Calculated properties

Compound	Space group	System	Theory	Force from third-order IFCs as % of that from second-order IFCs at classical thermal displacements	Percentage share of four-phonon interactions in the scattering of heat-conducting phonons	Tunnelling contribution as a percentage of thermal conductivity
Lu2Mo3O12	C2/c	at 600 K	r2SCAN	19	21	58